Calculated properties

GaBiS₂Te (Imm2) / r2SCAN / harmonic average of the effective mass of holes over crystal directions 1.359 m_0
Al₃Ga₃P₅As (P3m1) / rSCAN / harmonic average of the effective mass of holes over crystal directions 0.365 m_0
InScYN₃ (Imm2) / r2SCAN (remark: doubtful) / harmonic average of the effective mass of holes over crystal directions 0.639 m_0
VScCa₂O₆ (I4/m), (001)-plane biaxial strain: +2%, cell clamped out of plane / PBE (remark: doubtful) / harmonic average of the effective mass of holes over crystal directions 2.302 m_0
theta-aluminum(III) oxide, [010] axis strained uniaxially by +0.8% / BLYP+D3(BJ) / harmonic average of the effective mass of holes over crystal directions 3.711 m_0
Hf3ZrO8 (P-1), P-1 order with 46% unlike pairs / PBEsol / harmonic average of the effective mass of holes over crystal directions 2.608 m_0 / E − E(P1 order, 50% unlike pairs) -0.016 meV/atom
AlPb2NbO6 (Pmm2) / r2SCAN / harmonic average of the effective mass of holes over crystal directions 0.514 m_0
MgGeNP (P3m1), [112̄0] axis strained uniaxially by -1% / LAK / harmonic average of the effective mass of holes over crystal directions 0.388 m_0
ordered In₀.₇₅Ga₀.₂₅Se₀.₇₅S₀.₂₅ (P3m1) / r2SCAN+D3(BJ) / harmonic average of the effective mass of holes over crystal directions 0.251 m_0
GaAlN2 (P3m1), -0.75% biaxial strain in the (11-20) plane / PBE / harmonic average of the effective mass of holes over crystal directions 0.705 m_0 / E_strain 1.553 meV/atom / ⟨σ∥⟩ (tension positive) -2.901 GPa
ordered Ba₀.₂₅Ca₁.₇₅ZnS₃ (Pm) / PBEsol / harmonic average of the effective mass of holes over crystal directions 0.700 m_0
delafossite copper tantalum nitride (R3̄m) / PBE / harmonic average of the effective mass of holes over crystal directions 0.331 m_0
Sr2ZrTiO6 (P4/mmm), at 5 GPa / PBEsol (remark: doubtful) / harmonic average of the effective mass of holes over crystal directions 1.280 m_0
Y2HfZrO7 (Cm), on the lattice of Y2HfTiO7 / PBE (remark: doubtful) / harmonic average of the effective mass of holes over crystal directions 3.222 m_0
Ga₆P₄SbAs (Pm), -1.2% (001) biaxial strain / LDA / harmonic average of the effective mass of holes over crystal directions 0.157 m_0
AlIn₂ScO₆ (R3) / PBEsol (remark: doubtful) / harmonic average of the effective mass of holes over crystal directions 1.536 m_0